First-principles data

We ran PET-OMat-S (machine-learned potential) on As-site Sb (site 2 of 2) in Ba<sub>2</sub>GeAs<sub>2</sub> (No. 14) (on 1 of 16 sublattice sites) and found that its substitution energy is 0.34 eV.
When Al-site Pb in CsCl-type AlPd (on 1 of 16 sublattice sites) is calculated with AM05 (remark: doubtful: it includes the strain energy of another functional's geometry), the substitution energy is 2.48 eV.
When a neutral Au-on-In antisite (site 1 of 3) in Au4In3Sn2Sb (P3m1) (30-atom cell) is calculated with DFT (PBEsol), the electronic density of states near the Fermi level (within about 0.4 eV) is 0.388 states/eV per atom.
When Zn<sub>4</sub>C<sub>4</sub>PN<sub>7</sub> (No. 1) is calculated with hybrid DFT (HSE06), the enthalpy of mixing ΔH<sub>mix</sub> from the I-42d end members ZnCN<sub>2</sub> and ZnCP<sub>2</sub> is 20.52 meV atom⁻¹.
When Zr<sub>5</sub>C<sub>4</sub>O (No. 12) is calculated with r2SCAN+rVV10+SOC, the electronic density of states near the Fermi level (within about 0.4 eV) is 0.282 states/eV per atom.
We ran WC on the (010) surface of Sc3NiZn2 (Cmmm) (6.9 Å film) (remark: doubtful: it includes the strain energy of another functional's geometry) and found that its γ<sub>surf</sub> is 1.53 J/m2.
We ran hybrid DFT (HSE06) on a neutral vacant Sn site (next to 3 Ge and 1 Si) in ordered Sn<sub>0.3125</sub>Ge<sub>0.375</sub>Si<sub>0.3125</sub> (No. 156) (64 atoms/cell) and found that its electronic density of states near the Fermi level (within about 0.4 eV) is 0.108 states/eV per atom.
We ran DFT (r2SCAN) on V<sub>3</sub>Hf (No. 225) and found that its electronic density of states near the Fermi level (within about 0.4 eV) is 1.636 states/eV per atom, its shear modulus (VRH average) is 14.43 GPa, its VRH Young's modulus is 42.00 GPa, its Poisson's ratio ν<sub>H</sub> in the Hill approximation is 0.456 and its aggregate compressional wave velocity V<sub>P</sub> is 4.442 km s⁻¹.